Computed values

Within HSE, the Si_C-Be_C complex in cubic diamond (C) (charge -1, spin 1/2, about C3v symmetry, nucleus: C with 4 C at 1.54 to 1.56 Å, 4.23 Å from the atom with the most spin, mean of 3 alike) is found to have an A_iso(¹³C) of 7.65 MHz, a dipolar part of the ¹³C hyperfine interaction, (A∥ − A_iso)/2 of 0.63 MHz, a N↑ − N↓ in the atom's Voronoi cell of 0.004 electrons, a s-projected spin magnetization within the atom's PAW sphere of 0.001 electrons and an integrated p spin density inside the atomic PAW sphere of 0.002 electrons.